- Si(100)-(2×1), with one OH and one H on each dimer, and every OH on the same side of the row, I atom (bonded to Ti; one of 4 alike) of intact adsorbed TiI4, coverage 0.85 per nm²: r2SCAN ΔSCF on r2SCAN+rVV10 geometries (remark: not checked against measurements; the surface is metastable, as it has a lower form) initial-state part of the I 3d5/2 shift (relative to I bonded to Ti in gaseous titanium tetraiodide) -0.81 eV
- TiN(111) slab capped by a complete layer of NH in place of the next N plane, I atom (no bond to the surface; accepting 3 H bonds from N; one of 2 alike) of reacted SiH2I2 (split into SiH2 (on N) and 2 × I (with no bond to the surface)), adsorbed at a surface density of 1.08 × 10¹⁴ per cm²: r2SCAN ΔSCF on r2SCAN+rVV10 geometries (remark: not checked against measurements; an idealized termination; other products may be lower) I 3d5/2 BE shift, initial-state part (adsorbate-free surface WF added, reference: I bonded to Si in gas-phase SiH₂I₂) -4.29 eV